Computed values

1. tetragonal Hf$_2$Au in I4/mmm, neutral H$_{i}$, (001) biaxial strain ε = -0.75%, 27-atom cell, Hf-rich limit: DFT (PBEsol) ΔE$_f$ -0.5 eV
2. A7 antimony, neutral V$_{Sb}$, pure-element reservoirs, 32-atom supercell: DFT-LDA (remark: doubtful: it includes the strain energy of another functional's geometry) ΔE$_f$ 1.6 eV [expt.: Sb (rhombohedral, R-3m): vacancy formation energy 1.4 eV]
3. tetragonal AgAl$_3$ in P4/mmm, neutral V$_{Al}$ (next to 12 Al), (001) biaxial strain ε = -1%, 32-atom cell, Ag-rich limit: RPBE (remark: doubtful: it includes the strain energy of another functional's geometry) ΔE$_f$ 0.8 eV
4. hexagonal lanthanum oxide in P$\bar{3}$m1, neutral La$_{i}$, La-rich environment, 30 atoms per supercell: PET-OMat-S+D3(BJ) (machine-learned potential) ΔE$_f$ 5.0 eV